| crystal | system | method | remark | nuclear quadrupole coupling constant C_Q of ⁷¹Ga [MHz] | asymmetry η_Q of the quadrupole coupling tensor |
|---|---|---|---|---|---|
| amorphous InGaZnO4 cooled from the melt at 3 K/ps | Ga atom (neighbours O at 1.87, 1.89 and 1.91 Å; H at 1.56 Å; nearest metal In at 2.91 Å; 1.53 Å from the defect) at an O vacancy holding one H (charge +1; as H on metal; the missing O was bonded to 1 Ga and 2 Zn; nearest metals Ga at 1.5 Å, Zn at 2.0 Å, Zn at 2.6 Å, Ga at 2.9 Å and Ga at 2.9 Å) | r²SCAN | such values missed their lab check; a learned potential made the glass; includes a lasting rearrangement of the glass; the sign means little, as η is near 1 | 21.3 | 0.91 |